Formula	Case	Functional	Remark	Effective two-electron correlation energy (U_eff) [eV]
N-for-O substitution in amorphous In-Ga oxide with 1 In to every 1 Ga	In–O bond distances of 2.05, 2.06 and 2.09 Å at this oxygen site before the defect is introduced	r2SCAN	a learned potential made the glass; not checked against measurements, and a related check on crystals missed; a single hole may be bound too weakly; one site in one model	-0.03